Computed values

According to hybrid DFT (HSE06), ordered Sr2Al1.5Ga1.5 [Amm2, No. 38] (remark: doubtful: the cell and its end members may not have kept one structure) has a formation energy referenced to the Cmcm phases of Sr2Ga3 and Sr2Al3 of -3.069 meV/atom.